Compound, Symmetry, Method, Mean electron effective mass [m_e]
PdP2S6, "C2, #5", HSE06+D3, 0.74
Mg2BeTe2Se, "Cm, #8", r2SCAN+D4, 0.26